Calculated properties

| Formula | Symmetry | System | Functional | Remark | Result |
|---|---|---|---|---|---|
| Ca2Al2O5 | #46 | point defect Cr(Al), at (0, 0, 0.49), Wyckoff 4a | r2SCAN with HSE06 band edges | - | emission width at 300 K (electron capture at charge +1) 0.73 eV |
| Ga7BN8 | #8 | point defect Cr(Ga), crystallographic site 4b, atomic coordinates (0.34, 0.24, 0.17) | r2SCAN with HSE06 band edges | - | emission width at 300 K (hole capture at charge 0) 0.56 eV |
| PrHo3S6 | #11 | point defect Zr(Pr) | r2SCAN with HSE06 band edges | further charges may be stable | emission width at 300 K (hole capture at charge 0) 0.31 eV |
| Si2(CN2)N2 | Aea2 | interstitial Ti | r2SCAN with HSE06 band edges | - | emission width at 300 K (electron capture at charge +1) 0.80 eV |